1. GaSc$_{3}$O in #194, (10$\bar{1}$0) surface plane, 21.0 Å thin film: LDA (remark: doubtful: it includes the strain energy of another functional's geometry) surface energy 1.56 J m-2
2. RhIrLa$_{2}$Mg$_{4}$ in #38, (0 1 0) surface plane, 10.4 Å thin film: r²SCAN surface energy 0.97 J m-2
3. PtBaGe$_{3}$ in #107, (1 0 0) surface plane, 4.6 Å thin film: r2SCAN+SOC (remark: doubtful: it includes the strain energy of another functional's geometry) surface energy 0.76 J m-2
4. Ca2PF in Pmmn, (010) surface, 8.5 Å film: PBEsol surface energy 0.78 J m-2
5. AlZnPd$_{2}$Sr in #119, (1 0 0) surface plane, 8.3 Å thin film: PBEsol surface energy 1.11 J m-2
6. Al$_{4}$RhY$_{2}$Ge$_{2}$ in #139, (0 0 1) surface plane, 9.8 Å thin film: r2SCAN+rVV10 surface energy 1.20 J m-2
7. BaZrN2 in P4/nmm, (100) surface, 8.3 Å film: HSE06 surface energy 0.97 J m-2
8. ZnCaBaP$_{2}$ in #36, (1 0 0) surface plane, 4.2 Å thin film: HSE06 surface energy 0.71 J m-2
9. Au$_{2}$CaBaAs$_{2}$ in #164, (11$\bar{2}$0) surface plane, 6.7 Å thin film: optB88-vdW (remark: doubtful: it includes the strain energy of another functional's geometry) surface energy 0.88 J m-2
10. PtTiSr$_{2}$O$_{6}$ in #87, (1 0 0) surface plane, 8.2 Å thin film: SevenNet-0+D3(BJ) (machine-learned potential) surface energy 1.32 J m-2
11. PbAgSeF in #129, (1 0 1) surface plane, 11.2 Å thin film: PBEsol surface energy 0.48 J m-2
12. RuTa$_{4}$ in #87, (1 0 0) surface plane, 7.2 Å thin film: r2SCAN+D3(BJ) surface energy 3.42 J m-2
13. Ni$_{3}$LaSi$_{2}$ in #194, (10$\bar{1}$0) surface plane, 6.8 Å thin film: PBEsol surface energy 1.99 J m-2
14. MoTa$_{2}$Ti$_{6}$ in #147, (11$\bar{2}$0) surface plane, 3.9 Å thin film: PBEsol surface energy 2.16 J m-2
15. AlPd$_{4}$YMg$_{2}$ in #166, (11$\bar{2}$0) surface plane, 11.3 Å thin film: r2SCAN+D3(BJ) (remark: doubtful: it includes the strain energy of another functional's geometry) surface energy 1.49 J m-2
16. RhZrAs in #62, (0 1 0) surface plane, 5.9 Å thin film: MACE-MPA-0 (machine-learned potential) surface energy 1.64 J m-2
17. MoV$_{10}$ in #12, (1 0 0) surface plane, 10.6 Å thin film: r2SCAN-L (remark: doubtful: it includes the strain energy of another functional's geometry) surface energy 2.80 J m-2
18. V2Ru in P-3m1, (11-20) surface, 10.3 Å film: r²SCAN surface energy 2.95 J m-2
19. HgZnTe2 in Pna21, (100) surface, 3.8 Å film: PET-OMat-S+D3(BJ) (machine-learned potential) surface energy 0.30 J m-2
20. ZrHfN$_{2}$ in #194, (11$\bar{2}$0) surface plane, 7.9 Å thin film: r²SCAN surface energy 2.72 J m-2
21. WMo2CrN4 in P-6m2, (11-20) surface, 7.0 Å film: LDA (remark: doubtful: it includes the strain energy of another functional's geometry) surface energy 3.06 J m-2
22. CrWNb$_{2}$C$_{2}$ in #99, (1 1 0) surface plane, 8.9 Å thin film: r²SCAN surface energy 2.32 J m-2
23. Co$_{3}$Fe$_{2}$Mn$_{2}$ in #44, (1 0 0) surface plane, 6.1 Å thin film: MACE-MPA-0 (machine-learned potential) surface energy 2.58 J m-2
24. half-Heusler NiTiSb, (1 1 0) surface plane, 6.2 Å thin film: MACE-MPA-0 (machine-learned potential) surface energy 1.30 J m-2